| Formula | Space group | Case | Method | Volume [Å³ per atom] |
|---|---|---|---|---|
| InGaS2 | R3m | +0.5% uniaxial strain along [0001] | rVV10 | 24.8 |
| Ca4Cd4SiGe3 | I4mm | - | DFT-r2SCAN | 23.6 |